We ran RPBE on r2SCAN+rVV10 geometries on one Mn adatom on unsupported graphene with a divacancy whose 4 edge carbons are replaced in alternation by N and O (remark: not checked against measurements; leaving the opening costs more) and found that its Eb for penetration through the sheet, from the landing site is 0.31 eV. We ran HSE06 on r2SCAN+rVV10 geometries on (Lu, Ta) co-doped monoclinic HfO2 (P21/c) with 6.25% Lu and 6.25% Ta on the cation sites (fully relaxed, single Hf28Lu2Ta2O64 SQS) (remark: not checked against measurements) and found that its computed band gap (counting any defect levels) is 5.24 eV. We ran DFT-r2SCAN on Pca2₁ Hf0.5Zr0.5O2 (in-plane lattice fixed to the polar phase's (001) plane at 0% biaxial strain, most stable orientation of this phase, one Hf16Zr16O64 special quasirandom structure) (remark: not checked against measurements) and found that its relative energy with respect to the ferroelectric Pca2_1 film is 0.0 meV per formula unit. When an O atom (bonded to 1 In and 3 Ga; 3.07 Å from the defect) at interstitial H (charge +1; as a hydroxyl; nearest metals Ga at 2.5 Å, Ga at 2.6 Å, Ga at 2.6 Å, In at 2.8 Å and In at 2.9 Å) in non-crystalline In-Ga oxide of metal composition In:Ga = 2:1 is calculated with HSE06 on r2SCAN geometries (remark: such values missed their lab check; a learned potential made the glass), the oxygen-17 quadrupolar coupling C_Q is 2.50 MHz. When a C atom (in C2H6ClSi; bonded to 3 H and Si; one of 2 alike) of reacted SiMe2Cl2 (split into C2H6ClSi (on O and Ru) and Cl (on Ru)) on Ru(0001) surface with a 1/4 ML p(2×2) oxygen adlayer in hcp hollow sites (θ = 0.99 nm⁻²) is calculated with r2SCAN on r2SCAN+rVV10 geometries (remark: other products may be lower; the hole is probably overscreened in this small cell), the Bader atomic charge q(C) in the core-hole final state, hole charge counted is -1.41 e and the increase in the adsorbate's Bader electron population with the core hole (an overestimate of the charge transfer) is 0.39. When LuPdIn intermetallic [P-62m] (r²SCAN geometry) is calculated with r2SCAN+SOC + Boltzmann transport with a constant relaxation time (remark: the same calculation in r2SCAN missed its lab check on Hall coefficients for a constant mean free path; the mean Hall coefficient's sign depends on the scattering that is assumed; so anisotropic that a polycrystal's value can lie far from the mean), the 295 K ordinary Hall coeff. (low field, B along a, − for electrons, + for holes) is 1.50 ×10⁻¹⁰ m³/C, the ordinary weak-field Hall coefficient at 295 K with the field along the c axis (negative for electron-like carriers) is 6.89 ×10⁻¹⁰ m³/C and the direction-averaged initial slope dρ_H/dB of the ordinary Hall resistivity at 295 K (negative if electron-like) is 3.30 ×10⁻¹⁰ m³/C. We ran HSE06 (relaxed in HSE06) on the N_O defect in a-Ga-Zn-O (Ga/Zn = 2/1) (3-fold O site, pre-defect bonds to Ga of 1.89/1.93/1.96 Å) (remark: a learned potential made the glass; not checked against measurements, and a related check on crystals missed; one site in one model; includes a lasting rearrangement of the glass) and found that its effective U of the defect is -0.45 eV. When polar orthorhombic (Pca21) HfO2 with Zr on 50% of the cation sites (stress-free, one quasi-random Hf16Zr16O64 cell, single domain, axis 1 the long one and 3 along the polarization as counted from fluorite) is calculated with DFT-r2SCAN (remark: not checked against measurements), the C11 is 374 GPa, the C22 is 403 GPa, the C33 is 395 GPa, the C23 is 130 GPa, the C13 is 108 GPa and the C12 is 143 GPa. We ran scalar-relativistic r2SCAN on the isolated neutral Cd–Cs diatomic system (classical trajectories on the repulsive branch of the lowest potential curve found, Cs impinging on stationary Cd, laboratory impact energy) (remark: not checked against measurements) and found that its Sn(E = 218 eV) is 619 eV Å², its Sn(E = 655 eV) is 1190 eV Å², its Sn(E = 2182 eV) is 2260 eV Å² and its Sn(E = 6547 eV) is 3630 eV Å². We ran r2SCAN on HSE06 geometries on a vacancy–Y defect pair (V(O)–Y(Hf)) in monoclinic HfO2 (charge 0, spin 1/2, on the O site with 3 Hf at a mean 2.08 Å, about C1 symmetry, nucleus: Y with 6 O at 2.14 to 2.29 Å, part of the defect, 4.03 Å from the atom with the most spin) and found that its atomic spin population (Voronoi partitioning) is 0.159 electrons. When an O atom (of a hydroxyl; neighbours Ga at 1.87 Å (which has 5 O), In at 2.18 Å (6 O); H at 0.984 Å; 0.98 Å from the defect) at interstitial H (charge +1; as a hydroxyl; nearest metals Ga at 2.5 Å, Ga at 2.6 Å, In at 2.7 Å, Ga at 2.7 Å and In at 2.9 Å) in non-crystalline In-Ga oxide of metal composition In:Ga = 1:2 is calculated with DFT-r2SCAN (remark: such values missed their lab check; a learned potential made the glass; includes a lasting rearrangement of the glass), the oxygen-17 quadrupolar coupling C_Q is 6.59 MHz and the EFG asymmetry parameter η is 0.38. When the aqueous conversion of [FeF2(OH)(H2O)3]⁻ (octahedral, quintet) to [FeF2(OH)(H2O)]⁻ (tetrahedral, quintet) (balanced by liquid water) is calculated with ωB97M-V/SMD//B3LYP-D4 with 12 explicit outer waters and a learned potential's vibrations (remark: not checked against measurements; unsure by about 10 kJ/mol), the ΔG° at 25 °C is 28.0 kJ/mol. When the second intermediate in the aqueous cleavage of the Si-C bond of Si(OH)3-CH2SiH3 (a cluster model of SiC or SiCO) by HF with H3O⁺ (3 further explicit waters, etchant at 1 mol/L, its parts already together, dissociative path; at this point: with the bond broken and nothing in its place) is calculated with B3LYP-D4/C-PCM, the distance between the central Si and the leaving C is 3.623 Å. We ran HSE06+rVV10 on r2SCAN+rVV10 geometries on one Ta atom on suspended single-layer 1H-MoSe2 with a vacancy cluster of one Mo plus its six nearest-neighbour Se atoms (remark: the same calculation in r2SCAN+rVV10 missed its lab check; includes a lasting relaxation of the sheet; the empty opening is metastable) and found that its −ΔE_ads at the most stable site, relative to the free atom is 9.32 eV, its ETS − E_free atom for penetration through the sheet is -8.36 eV, its lowest-energy-site energy with respect to an adatom on the pristine monolayer is -6.93 eV and its energy at the through-sheet saddle point with respect to an adatom on the defect-free sheet is -5.97 eV. When substitutional O on the C site at the C-core 90° Shockley partial in the basal plane of SiC [P6_3mc] (4H polytype, Burgers vector 1/3⟨1-100⟩, line along ⟨11-20⟩, glide plane (0001), core structure: glide set, with the double-period reconstruction, one defect per 12.3 Å of line) is calculated with HSE06 on r2SCAN geometries (remark: the same calculation in r2SCAN missed its lab check in Si), the defect–dislocation interaction energy at EF = Eg/2 above the VBM, attraction counted as positive, charge 0 at the core and +2 in bulk is 2.78 eV and the dislocation binding energy of the defect with charge 0, positive if attractive is 4.09 eV. We ran PBE0-D3(BJ)//ωB97X-D3(BJ) on the reactant complex for gas-phase oxidative addition of HI to RhCl(CO)2 to give RhHClI(CO)2 (singlet state) (remark: not checked against measurements) and found that its ΔH(298 K) relative to separated reactants is -77.2 kJ/mol. We ran scalar-relativistic Hartree-Fock on an isolated pair of neutral Be and Hg atoms (lowest electronic state found, relative to the separate atoms) (remark: not checked against measurements) and found that its E_int at R = 1.6 Å is 5.324 eV, its E_int at R = 1.8 Å is 2.865 eV, its E_int at R = 2 Å is 1.465 eV, its E_int at R = 2.2 Å is 0.793 eV, its E_int at R = 2.4 Å is 0.485 eV and its E_int at R = 2.6 Å is 0.338 eV. We ran r2SCAN with half a core hole on an O atom (neighbours Ga at 1.84 Å (which has 3 O), Zn at 1.95 Å (4 O), In at 2.16 Å (6 O); 3.06 Å from the defect) at an O vacancy (charge 0; the missing O was bonded to 1 In, 2 Ga and 1 Zn; nearest metals Ga at 1.7 Å, Zn at 1.8 Å, In at 2.4 Å, Ga at 2.5 Å and Ga at 3.4 Å) in low-density a-InGaZnO4 (ρ = 5.53 g/cm³) (1 eV smearing, energy calibration from the experimental ZnO peak position) (remark: such values missed their lab check; a learned potential made the glass) and found that its oxygen K-edge photoabsorption onset (defined by σ reaching 0.25 Mb) is 530.96 eV, its O K-edge XAS centroid (528–548 eV) is 539.03 eV, its energy position of peak 1 of 3 in the O K-edge X-ray absorption near-edge structure is 532.7 eV, its E_peak (O K-edge XAS, 2nd of 3 peaks) is 537.2 eV and its hν at O K-edge XAS peak 3 of 3 is 541.6 eV. We ran r2SCAN+rVV10//rev-vdW-DF2 on the surface reaction CH3CCH2* → CH3CCH* + H* on the Al-terminated γ-TiAl(110) surface (remark: not checked against measurements; the slab's lower magnetic state isn't used) and found that its ΔE_rxn (species adsorbed separately) is -0.82 eV. We ran RPBE//rev-vdW-DF2 on the step in which adsorbed TiF4 and adsorbed AlCl3 react to give adsorbed AlCl3F and adsorbed TiF3 on Al-terminated Al3Ti(110) and found that its reaction barrier referenced to the separately adsorbed reactants is 1.04 eV. When CO adsorbed at the a-Si3N4 surface with 4.3 nm⁻² NH2 and 4.3 nm⁻² NH (coverage 0.86 per nm², reacted: its C on 1 N and 1 Si, inserted into a surface bond, and in the surface 1 Si-N bond opened) is calculated with HSE06-D3//r2SCAN+rVV10 (remark: not checked against measurements; one small patch, and a learned potential made the glass; the surface is metastable, as it has a lower form; other products may be lower), the reactive adsorption energy from the gas (negative if exothermic) is -0.99 eV. When EtCOOH adsorbed on bare Ge(100), with buckled dimers (p(2×2)) (associative (non-dissociative) adsorption at 0.78 nm⁻²) is calculated with HSE06-D3//r2SCAN+rVV10 (remark: the same calculation in r2SCAN+rVV10 missed its lab check), the electronic adsorption energy ΔE_ads, exothermic negative is -1.02 eV. We ran LAK on ZrBi2 intermetallic [Pnnm] (DFT-r2SCAN optimised structure, c0 < a0 < b0) (remark: without dispersion, so weakly bound layers or chains may lie too far apart) and found that its ballistic conductance per unit area across the (001) plane is 0.0933 ×10¹⁵ S/m², its ballistic conductance per unit area across the (100) plane is 0.0676 ×10¹⁵ S/m², its ballistic conductance per unit area across the (010) plane is 0.109 ×10¹⁵ S/m², its ballistic conductance per unit area across the (110) plane is 0.0813 ×10¹⁵ S/m², its ballistic conductance per unit area across the (101) plane is 0.0911 ×10¹⁵ S/m² and its ballistic conductance per unit area across the (011) plane is 0.0951 ×10¹⁵ S/m². When the reaction Mo(NtBu)2(NMe2)2 → Mo(NtBu)2(NMe2)* + NMe2* (Mo(NtBu)2(NMe2)2 = bis(tert-butylimido)bis(dimethylamido)molybdenum) at a full inhibitor layer of aniline (bound by aniline → C6H6N* + ½ H2; 4.5 per nm²), less one molecule per cell, on bare (100) face of TiN (1.78 nm² supercell) is calculated with rev-vdW-DF2//r2SCAN+rVV10 (remark: not checked against measurements; a higher saddle may lie on the way; from a constrained structure, not a true saddle; the inhibitors move aside, over an unknown barrier), the energy of the transition state with respect to the separated reactants is 2.69 eV, the energy barrier with respect to the adsorbed state is 3.32 eV and the ΔE‡ shift of the TS level by the inhibitor (inhibited − uninhibited, best site on each) is 4.87 eV.